Computed values

NbMnIrAl (F-43m) | MACE-MPA-0 (machine-learned potential) (remark: without LO-TO splitting) | highest optical phonon frequency at Γ 287 1/cm
monoclinic GaO4V (C2/m, monoclinic) | CHGNet 0.3.0+D3(BJ) (machine-learned potential) (remark: without LO-TO splitting) | highest optical phonon frequency at Γ 919 1/cm
tetragonal AgAs4Hf2 (P-4m2, tetragonal) | PET-MAD-S 1.6 (machine-learned potential) (remark: without LO-TO splitting) | highest optical phonon frequency at Γ 243 1/cm
cubic AgMo3 (Pm-3n, cubic) | PET-OMAD-S (machine-learned potential) (remark: without LO-TO splitting) | highest optical phonon frequency at Γ 230 1/cm
PbB2SnO6 (R-3) | MACE-MPA-0 (machine-learned potential) (remark: without LO-TO splitting) | highest optical phonon frequency at Γ 1156 1/cm
InNbPt2 (P4/mmm) | PET-OMAD-S (machine-learned potential) (remark: without LO-TO splitting) | highest optical phonon frequency at Γ 199 1/cm
monoclinic Au4CoS7Sn2 (C2, monoclinic) | MACE-MPA-0 (machine-learned potential) (remark: not the ground state; without LO-TO splitting) | highest optical phonon frequency at Γ 353 1/cm
trigonal HgMg5S4Te2 (P3m1, trigonal) | DFT-PBEsol (remark: without LO-TO splitting) | highest optical phonon frequency at Γ 378 1/cm